Calculated properties

According to r²SCAN+rVV10, a surface Ni atom (bonded to 4 Si, and to Cl and W of the adsorbate; 0.2 Å above the adsorbate-free surface's top heavy atom) beside intact adsorbed WCl5 on clean NiSi(010) (Pnma setting, b the shortest axis) (surface coverage 0.89 nm⁻²) (remark: the thin slab distorts; the surface is metastable, as it has a lower form; at best metastable, as a reacted form is lower) has a length of the shortest nickel–silicon bond of 2.26 Å, a Ni-Si bond length (max) of 2.39 Å, a substrate–adsorbate bond distance d(Ni–Cl) of 2.26 Å and a substrate–adsorbate bond distance d(Ni–W) of 3.08 Å.